Computed values

Compound  System  Theory  Remark  Result
AlN(0001), with NH2 on three in four of the top Al atoms and NH3 on the rest  reaction N-H* + Ru(EtCp)(NC4H4) → N-Ru(EtCp)* + pyrrole (Ru(EtCp)(NC4H4) = (ethylcyclopentadienyl)(pyrrolyl)ruthenium), 1.00 nm² cell, gas at 10 Pa  transition-state theory on optB88-vdW//r2SCAN+rVV10  r2SCAN+rVV10 missed its lab check on sticking probabilities; a higher saddle may lie on the way; other bonds change too; the polar slab has an unscreened field  Arrhenius activation energy for reaction from the adsorbed state (250 °C) 2.05 eV; log10 k_fwd (k_fwd in s⁻¹, adsorbed reactant) at 250 °C -6.1; log10 of the back-reaction rate constant in s⁻¹ at 250 °C 5.6; lg of the reactive collision probability at the surface at 250 °C -15.7
the gas-phase ion-pair formation e⁻ + SiH2F → SiHF⁺ + H⁻ + e⁻  -  r2SCAN-D4//ωB97X-D3(BJ)  not checked against measurements  thermochemical threshold at 0 K 11.26 eV
Al/Nb co-doped orthorhombic Pbcn HfO2 with 3.12% Al and 3.12% Nb on the cation sites  relaxed lattice parameters and positions (zero stress), one Hf30AlNbO64 SQS, no configurational averaging  LDA  not checked against measurements  shortest pseudocubic lattice parameter 4.866 Å; pseudocubic lattice parameter b_pc, with a_pc ≤ b_pc ≤ c_pc 5.125 Å; largest of the three pseudocubic cell lengths 5.621 Å
diamond cubic Si  Zn_Si–F_i center, q = 0, S = 1/2, approximate Cs symmetry  PBEsol on HSE06 geometries  -  integrated spin density summed over all F sites 0.01 electrons; integrated spin density summed over all Si sites 0.90 electrons; integrated spin density summed over all Zn sites 0.09 electrons